intermetallic Hf2RhAu3 (space group P4mm, tetragonal), neutral Rh on the Au site (Rh_Au) (next to 5 Au and 5 Hf), 24-atom supercell, referenced to the pure elements by HSE (remark: doubtful: it includes the strain energy of another functional's geometry) -> defect formation enthalpy ΔH_f -1.0 eV